When a Ga atom (bonded to 5 O; 3.30 Å from the defect) at interstitial H (charge -1; as H on metal; nearest metals Ga at 1.6 Å, Zn at 1.8 Å, Ga at 3.0 Å, Zn at 3.2 Å and Ga at 3.3 Å) in low-density non-crystalline InGaZnO$_{4}$ (mass density 5.24 g/cm³) is calculated with LAK on r2SCAN geometries (remark: such values missed their lab check; a learned potential made the glass; usually not the lowest form at this charge), the quadrupole coupling C_Q of ⁷¹Ga is 13.2 MHz.